Simulation summary

We ran GW (G0W0@r2SCAN) on the zinc iron rhodium oxide ZnFeRhO4 (Imma) and found that its calculated direct band gap is 1.93 eV, its calculated electronic band gap Eg with SOC included is 1.93 eV, its Z(VBM) is 0.71 and its Z(CBM) is 0.64.